crystal  case  theory  remark  result
low-density amorphous SiO2  reaction Si-O + H2O → Si-OH + H-O of one molecule with one Si-O bond, single reaction site picked for a low TS: breaking bond 1.63 Å, first shell of attacked Si 4 O, first shell of leaving O 2 Si, angle at leaving atom 125°  rev-vdW-DF2 on r2SCAN+rVV10 geometries  barely checked against measurements; the glass is a bond-switching model; probably about 0.2 eV too low, to judge by coupled cluster on molecules  barrier height ΔE‡ relative to the infinitely separated molecule and glass 0.44 eV; activation energy Ea from the lowest-energy pre-reaction state at the bond 0.95 eV
amorphous Al2O3 with 7.2 OH per nm²  reaction Mo(CO)6 → Mo(CO)5* + CO at a full inhibitor layer of iodoethane (bound by EtI + H* → C2H5* + HI; 4.5 per nm²), less one molecule per cell,, 1.11 nm² cell  ωB97M-V//r2SCAN+rVV10  not checked against measurements; an unconfirmed saddle; one patch of a glass that a learned potential made; the slab has a lower form  ETS relative to the separated reactants 0.66 eV; transition-state energy relative to the adsorbed state 1.31 eV
amorphous Si3N4 surface with 4.3 NH2 nm⁻² and 4.3 NH nm⁻²  reaction [CH3O3S]* + Ru(tmm)(CO)3 → [CH3O3S]Ru(tmm)(CO)2* + CO (Ru(tmm)(CO)3 = tricarbonyl(trimethylenemethane)ruthenium) at a full inhibitor layer of methanesulfonic acid (bound by MeSO3H + NH2* → CH3SO3* + NH3; 3.4 per nm²), less one molecule per cell,, 1.16 nm² surface unit cell  r2SCAN+rVV10  not checked against measurements; an unconfirmed saddle; its edge-sharing tetrahedra may be unusually reactive; one patch of a glass that a learned potential made; the slab has a lower form  ETS relative to the separated reactants 1.27 eV; transition-state energy relative to the adsorbed state 1.94 eV
W (110), bare  reaction Ta(NtBu)(NMe2)3 → Ta(NtBu)(NMe2)2* + NMe2* (Ta(NtBu)(NMe2)3 = (tert-butylimido)tris(dimethylamido)tantalum) at a full inhibitor layer of (dimethylamino)trimethylsilane (bound by SiMe3(NMe2) → SiC5H14N* + ½ H2; 2.0 per nm²), less one molecule per cell,, 1.48 nm² surface unit cell  rev-vdW-DF2//r2SCAN+rVV10  not checked against measurements  ETS relative to the separated reactants -1.07 eV; transition-state energy relative to the adsorbed state 0.55 eV; transition-state destabilization by the inhibitor (positive if raised), inhibited minus uninhibited surface at their respective best sites 2.65 eV; reaction energy to the adsorbed products, relative to the separated reactants -1.64 eV